dicobalt hexacarbonyl tert-butylacetylene adsorbed on bare RuAl(110), coverage 1.00 per nm², intact
functional: r2SCAN+rVV10
remark: partly dissociated, with a bond stretched by over 18%; at best metastable, as a reacted form is lower in r2SCAN+rVV10
shortest bond from adsorbate H to surface Ru: 1.98 Å